Simulation summary

HSE06-D3(BJ)//r²SCAN+rVV10 gives the reaction SiCl2(g) + Cl* → SiCl3* (insertion in a surface bond) at a surface Si atom that is rebonded to a step on chlorine-terminated Si(001)-2×1 surface with SB steps in the rebonded configuration (4.73 nm² slab cell) (remark: not checked against measurements) an activation barrier (from the adsorbed state) of 0.73 eV, a transition-state energy (relative to the separated reactants) of -0.17 eV, a reverse barrier of 1.98 eV and an overall barrier (largest rise from any state to a later one) of 0.73 eV.
r²SCAN+rVV10 gives the reaction O-H* + SiMe3(OEt) → O-SiMe3* + EtOH (first ligand exchange) on hydroxylated (101) surface of α-cristobalite SiO2, 4.9 OH nm⁻², all single silanols (1.63 nm² slab cell) (remark: this method missed its lab check on barriers) an activation barrier (from the adsorbed state) of 1.27 eV, a transition-state energy (relative to the separated reactants) of 0.40 eV, a reverse barrier (from the adsorbed products) of 1.71 eV and an overall barrier (largest rise from any state to a later one, desorption included) of 1.27 eV.
HSE06-D3(BJ)//r²SCAN+rVV10 predicts that the reaction SnH4(g) → SnH3* + H* (dissociative adsorption) at the two atoms of one dimer (bare Ge and bare Ge) on 2×1-reconstructed clean Si(001) (2.36 nm² slab cell) (remark: r2SCAN+rVV10 missed its lab check on barriers) has an activation barrier (from the adsorbed state) of 0.20 eV, a transition-state energy (relative to the separated reactants) of -0.51 eV and a reverse barrier of 1.62 eV.
ωB97M-V//r²SCAN+rVV10 predicts that the reaction O-H* + Ru(chd)(CO)3 → O-Ru(CO)3(chd·H)* (Ru(chd)(CO)3 = tricarbonyl(1,3-cyclohexadiene)ruthenium) on β-Si3N4(0001) with 6.0 OH and 6.0 NH per nm² (1.50 nm² cell) (remark: r2SCAN+rVV10 missed its lab check on barriers; a lower path may exist; the slab has a lower form) has an activation barrier (from the adsorbed state) of 1.23 eV and a transition-state energy (relative to the separated reactants) of 0.51 eV.
ωB97M-V//r²SCAN+rVV10 predicts that the reaction O-H* + HfCp(OMe)3 → O-Hf(OMe)3* + CpH (HfCp(OMe)3 = (cyclopentadienyl)trimethoxohafnium) on a-Al2O3 slab with 7.2 surface OH per nm² (lateral cell area: 1.11 nm²) (remark: r2SCAN+rVV10 missed its lab check on barriers; a higher saddle may lie on the way; a lower path may exist; crowded by its periodic images; one patch of a glass that a learned potential made; other bonds change too; the slab has a lower form) has an activation barrier (from the adsorbed state) of 1.26 eV and a transition-state energy (relative to the separated reactants) of -0.85 eV.
RPBE//r²SCAN+rVV10 gives the reaction GeH4(g) → GeH3* + H* (dissociative adsorption) at the two atoms of one dimer (bare Si and bare Si) on clean Si(001)-(2×1) surface with a nearby C atom in the nearest equivalent top site without a bond to the reaction site (2.36 nm² slab cell) (remark: r2SCAN+rVV10 missed its lab check on barriers) an activation barrier (from the adsorbed state) of 0.30 eV, a transition-state energy (relative to the separated reactants) of 0.25 eV and a reverse barrier of 2.09 eV.